DFT results

- 2H-AlN, carbon-calcium pair (CN–CaAl), energetically preferred configuration in each charge state: HSE06 (remark: not checked against measurements) lowest principal value of the elastic dipole (positive if it expands the crystal) (charge 0) 17.2 eV, middle principal value of the elastic dipole (positive if it expands the crystal) (charge 0) 18.0 eV, highest principal value of the elastic dipole (positive if it expands the crystal) (charge 0) 22.3 eV
- ordered Hf0.5Zr0.5O2 [#7], fluorine-titanium pair (FO–TiHf), ordered phase of the alloy, minimum-energy defect configuration at each q: HSE06 (remark: the supercell may bias an open shell's anisotropy; not checked against measurements) lowest principal value of the elastic dipole (positive if it expands the crystal) (charge -1, Fermi level at the valence band top) 0.0 eV, middle principal value of the elastic dipole (positive if it expands the crystal) (charge -1, Fermi level at the valence band top) 3.4 eV, highest principal value of the elastic dipole (positive if it expands the crystal) (charge -1, Fermi level at the valence band top) 7.3 eV
- α-Al2O3, carbon-lanthanum pair (CO–LaAl), energetically preferred configuration in each charge state: HSE06 (remark: the supercell may bias an open shell's anisotropy; not checked against measurements) lowest principal value of the elastic dipole (positive if it expands the crystal) (charge -1, Fermi level at the valence band top) 22.9 eV, middle principal value of the elastic dipole (positive if it expands the crystal) (charge -1, Fermi level at the valence band top) 46.8 eV, highest principal value of the elastic dipole (positive if it expands the crystal) (charge -1, Fermi level at the valence band top) 51.3 eV
- cubic GaAs, gallium-oxygen pair (GaAs–OAs), energetically preferred configuration in each charge state: r2SCAN (remark: the spin is unsure) lowest principal value of the elastic dipole (positive if it expands the crystal) (charge +1, Fermi level at the valence band top) -14.1 eV, middle principal value of the elastic dipole (positive if it expands the crystal) (charge +1, Fermi level at the valence band top) -5.9 eV, highest principal value of the elastic dipole (positive if it expands the crystal) (charge +1, Fermi level at the valence band top) 7.3 eV
- Si2N2O [Cmc21], interstitial Zr, in the lowest form on its migration path: r2SCAN (remark: the supercell may bias an open shell's anisotropy; not checked against measurements) lowest principal value of the elastic dipole (positive if it expands the crystal) (charge +2, Fermi level at the valence band top) -5.4 eV, middle principal value of the elastic dipole (positive if it expands the crystal) (charge +2, Fermi level at the valence band top) -1.1 eV, highest principal value of the elastic dipole (positive if it expands the crystal) (charge +2, Fermi level at the valence band top) 5.9 eV
- 4H-SiC [#186], oxygen-titanium pair (OC–TiSi), energetically preferred configuration in each charge state: HSE06 (remark: not checked against measurements) lowest principal value of the elastic dipole (positive if it expands the crystal) (charge +2, Fermi level at the valence band top) -7.1 eV, middle principal value of the elastic dipole (positive if it expands the crystal) (charge +2, Fermi level at the valence band top) 5.6 eV, highest principal value of the elastic dipole (positive if it expands the crystal) (charge +2, Fermi level at the valence band top) 13.0 eV
- CuAu-I ordered In0.5Ga0.5As [#115], zinc-vacancy pair (ZnGa–VAs), ordered phase of the alloy, minimum-energy defect configuration at each q: r2SCAN (remark: not checked against measurements) lowest principal value of the elastic dipole (positive if it expands the crystal) (charge +2, Fermi level at the valence band top) 5.0 eV, middle principal value of the elastic dipole (positive if it expands the crystal) (charge +2, Fermi level at the valence band top) 8.0 eV, highest principal value of the elastic dipole (positive if it expands the crystal) (charge +2, Fermi level at the valence band top) 13.9 eV
- rutile GeO2 [#136], iron interstitial (Fe_{i}), in the energetically most favorable arrangement on its migration route: PBEsol (remark: the supercell may bias an open shell's anisotropy; not checked against measurements) lowest principal value of the elastic dipole (positive if it expands the crystal) (charge +2, Fermi level at the valence band top) 10.0 eV, middle principal value of the elastic dipole (positive if it expands the crystal) (charge +2, Fermi level at the valence band top) 10.3 eV, highest principal value of the elastic dipole (positive if it expands the crystal) (charge +2, Fermi level at the valence band top) 30.5 eV
- monoclinic HfO2 [P21/c], S on O's site next to Y on Hf's site, in its lowest form at each charge: HSE06 (remark: not checked against measurements) lowest principal value of the elastic dipole (positive if it expands the crystal) (charge -1, Fermi level at the valence band top) 2.3 eV, middle principal value of the elastic dipole (positive if it expands the crystal) (charge -1, Fermi level at the valence band top) 18.0 eV, highest principal value of the elastic dipole (positive if it expands the crystal) (charge -1, Fermi level at the valence band top) 31.3 eV
- m-ZrO2, titanium-yttrium pair (TiZr–YZr), energetically preferred configuration in each charge state: r2SCAN (remark: not checked against measurements) lowest principal value of the elastic dipole (positive if it expands the crystal) (charge -1, Fermi level at the valence band top) -2.7 eV, middle principal value of the elastic dipole (positive if it expands the crystal) (charge -1, Fermi level at the valence band top) 2.2 eV, highest principal value of the elastic dipole (positive if it expands the crystal) (charge -1, Fermi level at the valence band top) 6.9 eV
- c-Si, gold-lithium pair (Au_{Si}–Li_{i}), energetically preferred configuration in each charge state: r2SCAN (remark: the spin is unsure) lowest principal value of the elastic dipole (positive if it expands the crystal) (charge 0) 2.7 eV, middle principal value of the elastic dipole (positive if it expands the crystal) (charge 0) 2.7 eV, highest principal value of the elastic dipole (positive if it expands the crystal) (charge 0) 10.8 eV
- beta-Ga2O3, beryllium-silicon pair (BeGa–SiGa), energetically preferred configuration in each charge state: r2SCAN (remark: the supercell may bias an open shell's anisotropy; not checked against measurements) lowest principal value of the elastic dipole (positive if it expands the crystal) (charge +1, Fermi level at the valence band top) -14.7 eV, middle principal value of the elastic dipole (positive if it expands the crystal) (charge +1, Fermi level at the valence band top) -14.3 eV, highest principal value of the elastic dipole (positive if it expands the crystal) (charge +1, Fermi level at the valence band top) -11.2 eV